DFT results

Calculations on tungsten digermanide (I4/mmm) with v2-sregTM yield a density of states within about 0.2 eV of the Fermi level of 0.242 states/eV per atom and a mean Fermi velocity of 4.456 10⁵ m/s. With DFT-HSE06, we obtain for Ag2ZnPbTe4 (I-42m) a density of states within about 0.2 eV of the Fermi level of 0.091 states/eV per atom. Calculations on TiPdCu2 (Pmmn) with vdW-DF-C09 yield a density of states within about 0.2 eV of the Fermi level of 0.626 states/eV per atom. With SG4, we obtain for BaRh2As (R-3m) a density of states within about 0.2 eV of the Fermi level of 0.401 states/eV per atom and a mean Fermi velocity of 4.435 10⁵ m/s. With LDA (VWN), we obtain for LaPdSi (P-6m2) a density of states within about 0.2 eV of the Fermi level of 0.784 states/eV per atom and a mean Fermi velocity of 3.666 10⁵ m/s. Calculations on BaIr2O6 (P-31m) with r2SCAN+SOC yield a density of states within about 0.2 eV of the Fermi level of 0.234 states/eV per atom. Calculations on HgCu4 (I4/m) with DFT-PBEsol yield a density of states within about 0.2 eV of the Fermi level of 0.286 states/eV per atom, a shear modulus (Hill average) of 35.47 GPa, a Young's modulus (Hill average) of 98.45 GPa, an elastic constant C11 of 187.3 GPa, an elastic constant C12 of 109.7 GPa and an elastic constant C13 of 139.2 GPa. Calculations on Zr2BiSb (R3m) (-1.5% strain applied along the [0001] axis) with AM05 yield a density of states within about 0.2 eV of the Fermi level of 0.308 states/eV per atom and a mean Fermi velocity of 2.946 10⁵ m/s. With optB88-vdW, we obtain for MnFePt (Imm2) (remark: not the ground state) a density of states within about 0.2 eV of the Fermi level of 1.328 states/eV per atom, a mean Fermi velocity of 2.769 10⁵ m/s, a spin polarisation near the Fermi level of 16.65 % and a largest spin moment on one atom of 2.868 μB. With SCAN, we obtain for Zr6CoSe2 (P-62m) a density of states within about 0.2 eV of the Fermi level of 0.564 states/eV per atom. Calculations on Sn2SiGe2 (R3m) (under an applied pressure of 6 GPa) with r2SCAN+SOC yield a density of states within about 0.2 eV of the Fermi level of 0.104 states/eV per atom. With r2SCAN+SOC, we obtain for Ni3In2Ag (P6/mmm) a density of states within about 0.2 eV of the Fermi level of 0.761 states/eV per atom.